Computed values

r2SCAN+rVV10 gives the reaction O-InEt2* + O3 → O-InEt(OOOEt)* (oxidant's insertion; following O-H* + InEt3 → O-InEt2* + C2H6; the grafted In is bonded to one O and one OH of the surface) on α-cristobalite SiO2(101) with 4.9 single silanols per nm² (1.63 nm² cell) (remark: an electron probably moves on adsorption; its electronic state is in doubt; the surface has already gained unpaired spins) a zero-point correction to the activation barrier (from the adsorbed state) of 0.00 eV.
rev-vdW-DF2 predicts that SiHCl3 adsorbed on the Br-precovered (6.5 nm⁻²), Si-terminated (112) surface of tetragonal MoSi2 (1.24 nm² surface supercell) (remark: this method missed its lab check on clean surfaces; the surface itself rearranges; the layer rearranges into a lower form than its reference) has an adsorption energy (negative if bound) of -0.30 eV and a change in adsorption energy from the clean surface (positive if weaker) of 0.10 eV.
optB88-vdW//rev-vdW-DF2 predicts that the reaction Rh(Me-amd)(CO)2* → Rh(CO)2* + Me-amd* on Rh(111) precovered with 10.2 H per nm² (1.57 nm² cell, Me-amd: N,N'-dimethylacetamidinate) (remark: the same calculation in rev-vdW-DF2 missed its lab check on clean surfaces' barriers; the barrier may be far too high, as the path may not begin at the reactant's lowest pose; DFT didn't follow the whole path) has an energy of the transition state relative to the gas-phase reactant of -2.89 eV and an energy of the transition state less that on the clean surface, both relative to the gas of 0.36 eV.
PBEsol on rescaled r2SCAN geometries gives the C-F pair, with C interstitial and F substituting off-center for Ru, in Ru (P6_3/mmc) (pair at 2.36 Å in a cell of 96 lattice sites, no bridging host atoms, 5 Ru in the first shell of C, 3 in that of F) (remark: not checked against measurements; may include binding to the vacancy beside F; the interaction reaches far, so further shells and periodic images may matter) a binding energy (positive if they attract) of 0.859 eV.
optB88-vdW//rev-vdW-DF2 predicts that SiH3N(CH3)2* → SiH2N(CH3)2* + H* on Co-precovered, Si-terminated CoSi2(111) (5.4 Co/nm²) (1.12 nm² surface supercell) (remark: the same calculation in rev-vdW-DF2 missed its lab check on clean surfaces' barriers; no saddle was found on the path) has an energy of the proposed path's top relative to the gas-phase reactant of -2.84 eV.
PBEsol ΔSCF on r2SCAN+rVV10 geometries gives a surface O atom (bonded to H and Zn, and to Al of the adsorbate; donating an H bond to O; level with the adsorbate-free surface's top heavy atom) beside the adsorbed product of the step O-H* + AlMe2(OiPr) → O-AlMe(OiPr)* + CH4 on hydroxylated wurtzite ZnO(10-10) with 3.0 on-top OH, 3.0 μ-OH and 3.0 H2O per square nanometre (coverage = 0.75/nm2) (remark: its lab check passed, but had no case like this; the product may have lower forms) a core-level O 1s binding energy (from the vacuum level of the adsorbate-free surface, calibrated to one measured line) of 536.19 eV and a core-level O 1s binding-energy shift (relative to the substrate's own line) of 1.14 eV.
r²SCAN predicts that cleavage along a (111) plane decorated with O interstitials in Ir (Fm-3m) (O areal density 3.91 nm⁻², i.e. 1 per 4 in-plane primitive cells, uncharged cell, interlayer spacing 2.22 Å at the cut) has a rigid separation energy (at a rigid opening of 2.2 Å) of 3.159 J/m² and a rigid separation energy (rigidly separated, far apart) of 3.338 J/m².
harmonic transition-state theory on r2SCAN+rVV10//rev-vdW-DF2 predicts that the reaction Al(hfac)* → Al* + hfac* on Al/Cu-terminated θ-CuAl2(101) (hfac: hexafluoroacetylacetonate) (remark: the same calculation in rev-vdW-DF2 missed its lab check on barriers; a much lower path may exist) has a log10 of the forward rate constant in s⁻¹ (200 °C) of -0.9, a log10 of the forward rate constant in s⁻¹ (300 °C) of 1.7 and a log10 of the forward rate constant in s⁻¹ (400 °C) of 3.5.
r²SCAN predicts that vacant Al site near the boundary between Al2O3 and Al0.25Ga0.75N(0001) (3.4 Å into the Al0.25Ga0.75N from interface 1, the Ga face, (0001), of Al0.25Ga0.75N against Al2O3, at a site bonded to 4 N, Fermi level at the VBM of Al0.25Ga0.75N, against fcc Al) (remark: one site in one model; the defect moves or rebonds away from this site; not checked against measurements) has a formation energy (charge +4) of 9.20 eV, a formation energy (charge +3) of 8.73 eV and a formation energy (charge +2) of 9.25 eV.
r²SCAN gives a tellurium-for-arsenic substitution adjacent to a beryllium-for-gallium substitution in zinc-blende GaAs (F-43m) (charge state 0) (remark: such values missed their lab check, which had only other elements; one k-point can split like atoms by about 0.3 eV) an initial-state Ga 2p binding-energy shift from the perfect crystal (mean over 3 atoms 3.3 Å from the defect's centre) of 0.22 eV, an initial-state Ga 2p binding-energy shift from the perfect crystal (mean over 5 atoms 4.1 Å from the defect's centre) of -0.02 eV and an initial-state Ga 2p binding-energy shift from the perfect crystal (mean over 3 atoms 4.9 Å from the defect's centre) of -0.09 eV.
GGA-PBEsol predicts that tantalum atoms randomly occupying molybdenum lattice sites in Mo (Im-3m) (6.0 for every 100 atomic sites of the perfect crystal) has a root-mean-square displacement of the atoms from their lattice sites of 0.02 Å and a largest principal strain against the perfect crystal at equal volume (in any cell, uncertain by up to 2 points) of 0.1 %.
HSE06 gives an O vacancy with added 2 H near the interface of orthorhombic Hf0.5Zr0.5O2(100) on amorphous Al2O3 (0.0 Å into the amorphous Al2O3 from interface 1) (remark: one site in one model; a metastable level; this method missed its lab check) a transition level above valence band of orthorhombic Hf0.5Zr0.5O2 (+1/0) of 3.29 eV.